Q: What does DFT-PBEsol give for titanium on the manganese site (Ti(Mn)) (site 2 of 2) in CrMn3S6 (R-3) (sublattice concentration 1/9)?
A: The energy of substitution is -1.93 eV.

Task: estimate the DFT-PBEsol result for Hf substituting for Sb in AuSbS2 (P-1) (1 in 8).
Answer: energy of substitution -2.70 eV

Task: estimate the DFT-r2SCAN result for Sn substituting for Sb (site 3 of 6) in InGa2Sb3 (P3m1) (1 in 18).
Answer: energy of substitution 0.70 eV

Task: estimate the PET-OMat-S (machine-learned potential) result for indium on the iron site (In(Fe)) (10-fold site) in Fe2Te (P-3m1) (sublattice concentration 1/16) (remark: doubtful: it includes the strain energy of another functional's geometry).
Answer: energy of substitution 0.89 eV

Task: estimate the DFT-r2SCAN result for zinc on the gallium site (Zn(Ga)) (13-fold site) in YRuCo2Ga4 (R-3m) (sublattice concentration 1/16).
Answer: energy of substitution 0.60 eV

Q: What does DFT-PBEsol give for tin on the gallium site (Sn(Ga)) in MnGaGe (P4/nmm) (sublattice concentration 1/8)?
A: The energy of substitution is 0.82 eV.

Q: What does DFT-HSE06 give for platinum on the aluminum site (Pt(Al)) in TiCu2Al (Fm-3m) (sublattice concentration 1/8) (remark: doubtful: it includes the strain energy of another functional's geometry)?
A: The energy of substitution is -0.51 eV.

Q: What does DFT-PBEsol give for Sb substituting for Cd in CdZnO2 (Cmmm) (1 in 8)?
A: The energy of substitution is 0.39 eV.

Task: estimate the MACE-MPA-0 (machine-learned potential) result for Cu substituting for Mo (site 1 of 2) in MoN (P31c) (1 in 16).
Answer: energy of substitution 2.06 eV

Q: What does r²SCAN+rVV10 give for zinc on the copper site (Zn(Cu)) in CuAu-ordered CuAlSe2 (sublattice concentration 1/8) (remark: doubtful)?
A: The energy of substitution is 1.43 eV.

Task: estimate the DFT-PBEsol result for ruthenium on the iridium site (Ru(Ir)) in LaIr2CoAl4 (R-3m) (sublattice concentration 1/8).
Answer: energy of substitution 0.92 eV

Task: estimate the BEEF-vdW result for hafnium on the tantalum site (Hf(Ta)) in TaW5Mo3 (P-1) (sublattice concentration 1/4) (remark: doubtful: it includes the strain energy of another functional's geometry).
Answer: energy of substitution 0.28 eV

Task: estimate the DFT (LDA) result for cesium on the potassium site (Cs(K)) in KNbO3 (Amm2) (sublattice concentration 1/6) (remark: doubtful: it includes the strain energy of another functional's geometry).
Answer: energy of substitution 1.25 eV

Q: What does DFT-r2SCAN give for bismuth on the tin site (Bi(Sn)) in BeAg2SnS4 (I-42m) (sublattice concentration 1/4) (remark: doubtful)?
A: The energy of substitution is 1.30 eV.

Task: estimate the r²SCAN+rVV10 result for copper on the platinum site (Cu(Pt)) in La2PtAuZn4 (Amm2) (sublattice concentration 1/4).
Answer: energy of substitution 1.77 eV

Task: estimate the MACE-MPA-0 (machine-learned potential) result for Mo substituting for Zr (next to 2 In and 10 Zr) in Zr5In (P-62m) (1 in 30).
Answer: energy of substitution 0.70 eV

Q: What does AM05 give for Li substituting for Mg (next to 12 Mg) in Mg14CuBi (P-6m2) (1 in 28) (remark: doubtful: it includes the strain energy of another functional's geometry)?
A: The energy of substitution is -0.15 eV.

Q: What does SevenNet-l3i5 (machine-learned potential) give for chlorine on the selenium site (Cl(Se)) in HgZnSe2 (P-4m2) (sublattice concentration 1/16)?
A: The energy of substitution is -0.47 eV.

Task: estimate the DFT-PBEsol result for silver on the sodium site (Ag(Na)) (site 1 of 2) in weberite-type Na2Te2O7 (sublattice concentration 1/8).
Answer: energy of substitution 3.37 eV

Q: What does DFT (LDA) give for Ge substituting for As (site 1 of 4) in CdIn4As4Se (R3m) (1 in 16) (remark: doubtful: it includes the strain energy of another functional's geometry)?
A: The energy of substitution is 1.20 eV.

Q: What does r²SCAN+SOC give for gold on the tin site (Au(Sn)) in A15 Nb3Sn (sublattice concentration 1/8)?
A: The energy of substitution is 0.49 eV.

Q: What does DFT-r2SCAN give for vanadium on the molybdenum site (site 2 of 2) in NaMoO2 (P-1) (sublattice concentration 1/8)?
A: The energy of substitution is -0.96 eV.

Task: estimate the optB88-vdW result for gold on the palladium site (Au(Pd)) in Sc2Pd2Ge (C2/c) (sublattice concentration 1/12) (remark: doubtful: it includes the strain energy of another functional's geometry).
Answer: energy of substitution 0.34 eV

Q: What does DFT (LDA) give for gallium on the beryllium site (Ga(Be)) in BeCdSe2 (I-42d) (sublattice concentration 1/8) (remark: doubtful: it includes the strain energy of another functional's geometry)?
A: The energy of substitution is 1.72 eV.